rock-salt scandium monosulfide (space group Fm-3m) was studied in r2SCAN, where its contrast of the reflectance between polarisations at 555 nm equals 0 points. Sc5SiSe5 (space group C2/m) was studied in r2SCAN, where its contrast of the reflectance between polarisations at 555 nm equals 4 points. Hf5MgN6 (space group C2/m) was studied in r2SCAN, where its contrast of the reflectance between polarisations at 555 nm equals 10 points.